MS0 run on CoPd3 in P4/nmm, on the lattice of CoNi3 finished: net magnetic moment = 0.55 μB per atom [experimental value: unstrained CoPd3 (phase not stated): saturation moment per atom 0.84 μB]